Computed values

β-ZrF4(100), ligand transfer F* + SiFCl3 → Cl* + SiF2Cl2, which hands Cl to a top Zr atom (originally bonded to 6 F), 1.54 nm² cell
functional: r2SCAN+rVV10
interatomic Cl-Zr distance in the activated complex (bond made by the reaction): 2.62 angstrom
interatomic Si-F distance in the activated complex (bond made by the reaction): 1.79 angstrom
Si-Cl separation at the saddle point (bond broken in the reaction): 2.39 angstrom
F-Zr separation at the saddle point (bond broken in the reaction): 2.14 angstrom
lower bound on ν‡, the imaginary frequency at the saddle point: 73 cm⁻¹